With r2SCAN+U, we obtain for Ca2TiMoO6 (P-1) (remark: without LO-TO splitting) a top zone-centre optical mode of 761 1/cm. Calculations on half-Heusler SnCoV with r2SCAN meta-GGA yield a phonon free energy at 50 K of 38 meV per atom, a phonon free energy at 100 K of 36 meV per atom, a phonon free energy at 200 K of 21 meV per atom, a phonon free energy at 298 K of -3 meV per atom, a phonon free energy at 600 K of -120 meV per atom and a phonon free energy at 1000 K of -334 meV per atom. With r2SCAN meta-GGA, we obtain for La2Ni2In (P4/mbm) an rms vibrational amplitude of lanthanum in the c direction at 298 K of 0.101 angstrom, a 298 K rms displacement ⟨u_⊥c²⟩^(1/2) of lanthanum atoms of 0.105 angstrom, an rms vibrational amplitude of nickel in the c direction at 298 K of 0.123 angstrom, a 298 K rms displacement ⟨u_⊥c²⟩^(1/2) of nickel atoms of 0.157 angstrom, an rms vibrational amplitude of indium in the c direction at 298 K of 0.125 angstrom and a 298 K rms displacement ⟨u_⊥c²⟩^(1/2) of indium atoms of 0.114 angstrom. Calculations on VS (Cmcm) (evaluated at temperature T = 300 K) with r2SCAN meta-GGA yield a lattice heat conductivity of 19 W/m·K, a lattice thermal conductivity without isotope scattering of 19 W/m·K, a phonon thermal conductivity κ_ph in grains of size 100 nm of 11 W/m·K, a lattice heat diffusivity of 8.2 mm²/s, an isochoric heat capacity Cv of 2.34 MJ/(m³ K) and an anharmonic phonon linewidth as a percentage of phonon frequency (weighted by heat capacity) of 0.82. With r2SCAN meta-GGA, we obtain for ZnBeSi2As4 (I-4) (evaluated at temperature T = 300 K) a cubic anharmonic force as a percentage of the harmonic force at classical thermal displacements of 15, a percent of heat-carrying phonon scattering due to four-phonon processes of 8 and a percentage of lattice thermal conductivity from wave-like tunnelling of 0.00. Calculations on hole-type charge carriers in ordered ZnGeAs0.5P1.5 (C2) with r2SCAN+SOC yield a Seebeck coefficient (1e+18 cm⁻³ doping, 300 K) of 439 μV/K, a Seebeck coefficient (1e+19 cm⁻³ doping, 300 K) of 261 μV/K, a Seebeck coefficient (1e+20 cm⁻³ doping, 300 K) of 129 μV/K and a Seebeck coefficient (1e+21 cm⁻³ doping, 300 K) of 41 μV/K. Calculations on SrLi2GeS4 (I-42m) with r2SCAN meta-GGA yield a largest phonon frequency in the Brillouin zone of 450 1/cm, a highest long-wavelength LO phonon frequency ω_LO of 450 1/cm, a first moment of the normalized phonon density of states of 233 1/cm, a Θ_D from the first moment of the phonon DOS of 446 K, a widest phononic band gap of 71 1/cm and a zero-point energy (ZPE) of 43.3 meV per atom. With r2SCAN meta-GGA, we obtain for Al2CaSiN4 (Pmn2_1) (evaluated at temperature T = 300 K) a lattice thermal conductivity along the a axis of 37 W/m·K, a b-axis lattice thermal conductivity of 24 W/m·K and a lattice thermal conductivity along the c axis of 37 W/m·K. With r2SCAN+U, we obtain for NbFeNi2O6 (R3) a one-dimensional rms displacement of Ni atoms at 0 K of 0.039 angstrom, a one-dimensional rms displacement of Fe atoms at 0 K of 0.039 angstrom, a one-dimensional rms displacement of Nb atoms at 0 K of 0.032 angstrom and a one-dimensional rms displacement of O atoms at 0 K of 0.053 angstrom. Calculations on Tl2B2Se7 (C2/c) with r2SCAN+rVV10 yield a one-dimensional rms displacement of Tl atoms at 298 K of 0.189 angstrom, a one-dimensional rms displacement of B atoms at 298 K of 0.138 angstrom and a one-dimensional rms displacement of Se atoms at 298 K of 0.148 angstrom. Calculations on GaZn2AgO4 (I-42m) with r2SCAN meta-GGA yield an ε_s of 9.9. With HSE06+SOC, we obtain for conduction-band electrons in Ta2BaO6 (P-31m) (remark: The electrons are so heavy that they may hop rather than move in bands, which the calculation assumes) a maximum power factor divided by relaxation time at 300 K of 22 ×10¹⁰ W/(m K² s), a maximum power factor divided by relaxation time at 600 K of 26 ×10¹⁰ W/(m K² s) and a maximum power factor divided by relaxation time at 900 K of 25 ×10¹⁰ W/(m K² s).